DFT results

Compound & Symmetry & Case & expt. & Functional & Net magnetic moment [μB/atom] \\
\hline
V₃ReS₆Se₂ & P3m1 & - & - & PBE+D3(BJ) & 0.14 \\
CoAu₂InBi & P3m1 & - & - & DFT-PBE & 0.35 \\
FeSnAs₂O₈ & C2/m & - & - & DFT-r2SCAN & 0.34 \\
half-Heusler NiMnSb & F-43m & - & saturation moment per atom = 1.33 μB (C1_b half-Heusler) & DFT-PBEsol & 1.33 \\
cubic SrRuO3 & Pm-3m & - & SrRuO3 (orthorhombic): saturation moment per atom = 0.28 μB (low temperature) & HSEsol & 0.43 \\
MnAuSb & P4/nmm & - & - & DFT-PBE & 0.00 \\
CoCrS2Br2 & - & sheet & - & DFT-PBEsol & 0.49 \\
EuMn2C2 & Fddd & - & - & PBE+U & 1.03 \\